First-principles data

Compound & Case & Theory & Remark & Bond-breaking enthalpy at 298 K [kJ/mol] & Entropy change of the reaction at 298 K and 1 bar [J/(mol K)] \\
\hline
gas-phase reaction Zn(tfac)2 → Zn(tfac) + tfac & tfac: trifluoroacetylacetonato & PBE0-D3(BJ) & not checked against measurements & 413.6 & 216 \\
the gas-phase reaction Ba(nacnac)2 → Ba(nacnac) + nacnac & nacnac: N,N'-dimethyl-2,4-pentanediiminato & PBE0-D3(BJ) & not checked against measurements & 355.4 & 201 \\